Within DFT-r2SCAN, orthorhombic V₅Cr in Cmmm is found to have a log-log slope of magnetic moment versus volume of 22.3 and a bulk modulus of 162 GPa.

Within DFT-r2SCAN, CsPu2O8 in P1 is found to have a distance to the convex hull of 190 meV/atom, an energy of cohesion of 4.83 eV atom⁻¹, a mass per unit volume of 5.69 g/cm³ and a ΔH_f (incl. SOC) of -2.193 eV atom⁻¹.

monoclinic K₂SiH₂F₄ in C2/m was studied in DFT-r2SCAN, where its number of 2p electrons per fluorine atom in filled states equals 5.7 and its mean energy of the filled fluorine 2p states measured from the valence band edge equals -3.48 eV.

orthorhombic Sc₆NiPd₅ in Immm was studied in DFT-r2SCAN, where its dip position in the reflection spectrum equals 430 nm and its minimum reflectance of the dip equals 24 %.

Within DFT-r2SCAN, tetragonal Sc₂GaSn₃ in I4₁/amd is found to have a ratio of absorption cross-section to particle volume for a small sphere suspended in water at wavelengths of 400 to 700 nm of 14 μm²/μm³ and a ratio of absorption cross-section to particle volume for a small sphere suspended in water at wavelengths of 700 to 1350 nm of 4.1 μm²/μm³.

chalcopyrite AgInS₂ in I4̄2d was studied in DFT-r2SCAN, where its electron DOS effective mass equals 0.14 mₑ, its effective DOS N_c (T = 300 K) equals 1.3e+18 cm^-3, its energy distance from the lowest conduction band to the next equals 2.23 eV, its hole mass equals 0.81 mₑ, its effective hole mass for density of states calculations equals 0.89 mₑ and its N_v at 300 K equals 2.1e+19 cm^-3.

Within DFT-r2SCAN, BaCu3In2 in Cmcm is found to have an interband imaginary permittivity ε″ at 0.5 eV of 69, an interband imaginary permittivity ε″ at 0.75 eV of 57, an interband imaginary permittivity ε″ at 1 eV of 44, an interband imaginary permittivity ε″ at 1.25 eV of 32, an interband imaginary permittivity ε″ at 1.5 eV of 24 and an interband imaginary permittivity ε″ at 2 eV of 17.

monoclinic Na₂BiNpO₆ in P2₁/c was studied in r²SCAN shifted to the HSE06 gap, where its n(589 nm) at 20° from the a axis equals 2.56, its n(589 nm) at 54° from c equals 2.59 and its RI at 589 nm (along b) equals 2.60.

Within r²SCAN+U, trigonal CeMnIrO₆ in P3̄1c is found to have a modulus of the Mn atomic spin moment with SO coupling of 4.01 μB, a modulus of the Ir atomic spin moment with SO coupling of 0.84 μB, a modulus of the O atomic spin moment with SO coupling of 0.17 μB and a total spin magnetic moment with spin-orbit coupling of 2.17 μB per formula unit.

Within r²SCAN+U, CoPO4 in C2221 is found to have a ΔH_f of -1.89 eV atom⁻¹.

Within r²SCAN+U, tetragonal Ba₂YMn₃O₈ in P4/mmm is found to have a ΔH_f of -2.73 eV atom⁻¹.

Within r²SCAN+rVV10, trigonal Ni₅Ga₂Te₄ in P3̄m1 is found to have a shortest Ni–Ni bond length of 2.43 Å, a nearest-neighbour Ni–Ga distance of 2.48 Å and a nearest-neighbour Ni–Te distance of 2.51 Å.